GGA-PBEsol run on MgZrCl3 in Cmcm (remark: doubtful: a missing or small moment may come from starting with too little spin, or none) finished: cell volume per atom = 19.8 Å³ per atom
MACE-MPA-0 (machine-learned potential) run on ordered Hf0.75Zr0.25O2 in P1 finished: cell volume per atom = 11.4 Å³ per atom